Calculated properties

With PBE, we obtain for a substitutional boron impurity at the carbon site in SiCO4 (space group C222_1) (substituted fraction x = 1/4) (remark: doubtful: it includes the strain energy of another functional's geometry) an energy of substitution of -1.98 eV.
With PBEsol, we obtain for a neutral niobium-on-tungsten antisite defect (next to 8 W) in NbW3 (space group P4/mmm) (supercell size: 32 atoms, chemical potential limit: Nb-rich) an E_form of -0.09 eV.
With revTPSS, we obtain for a neutral O vacancy (site 1 of 2) in YLuO3 (space group R32) (30-atom cell, from the pure elements) (remark: doubtful: it includes the strain energy of another functional's geometry) an E_form of 6.64 eV.
Calculations on a (110) film of BSb (about 8 Å thick, with P for the outermost Sb) with PBE yield an EA of 4.75 eV.
Calculations on the (100) facet of CaPd2Ge2 (space group I4/mmm) (thickness t = 8.5 Å) with PBEsol yield a γ_surf of 1.14 J m⁻².
With HSE06@PBE, we obtain for the (110) facet of cubic Na2S (thickness t = 7.0 Å) an ionization energy of 5.20 eV.
Calculations on a two-dimensional structure of B6C3Se2S with LDA (remark: doubtful) yield an EA of 4.01 eV.
Calculations on the (001) facet of MoSi2-type TaNi2 (thickness t = 11.7 Å) with PET-OMat-S (machine-learned potential) yield a γ_surf of 2.40 J m⁻².
With r²SCAN, we obtain for a neutral hafnium-site vacancy (site 1 of 2) in Hf3ZrO8 (space group Pmm2) (24-site supercell) an avg. 1NN radial relaxation around the defect (+ outward, − inward) of 0.043 Å and a maximum atomic displacement in the host lattice of 0.249 Å.
With PBE, we obtain for the (111) surface of La3Ga (space group Pm-3m) (14.3 Å film) a work function of 2.97 eV.
Calculations on the (100) facet of Cd3SSe2 (space group I-4m2) (thickness t = 8.6 Å) with PBEsol (remark: doubtful: it includes the strain energy of another functional's geometry) yield a γ_surf of 0.35 J m⁻².
Calculations on Al3As2PO12 (space group C2) with PBE yield a density ρ of 2.926 g/cm^3, a mean distance to the closest neighbouring atom of 1.667 Å, a lattice parameter along the a axis of 8.800 Å, a b of 5.154 Å, a lattice parameter c of 11.36 Å and an angle β between the conventional lattice vectors a and c of 90.34 °.